At the DFT (r2SCAN) level, Na2CS3 (space group C2/c) shows a shear modulus of 6.7 GPa, a Young's modulus of 17.8 GPa, a Poisson ratio of 0.33, a density of 1.99 g/cm³, a hydrostatic bulk modulus of 17.5 GPa and a universal anisotropy index of 2.7.
At the r2SCAN+U level, SrCa7Mn7CrO21 (space group P1) shows a volume of 12.0 Å³ per atom.